Simulation summary

Within r2SCAN+rVV10//rev-vdW-DF2, the BHCl2 adsorbate on Ni(111) (remark: the same calculation in rev-vdW-DF2 missed its lab check) is found to have an adsorption energy (negative if bound) of -1.91 eV and a formation energy (against HCl(g), BH3(g) and H2(g)) of -3.69 eV.
Within DD-PBE0, a single water molecule incorporated molecularly or as two hydroxyl groups in amorphous indium gallium zinc oxide (In:Ga:Zn = 4:1:1) (at a site beside a void where it rests at charge 0 as two hydroxyls, with O bonded to In at 2.06 Å, In at 2.18 Å, and O bonded to Zn at 1.98 Å, In at 2.10 Å) (remark: a learned potential made the glass; not checked against measurements, and a related check on crystals missed; one site in one model; includes a lasting rearrangement of the glass) is found to have an energy as two hydroxyls less that as the whole molecule of -1.25 eV.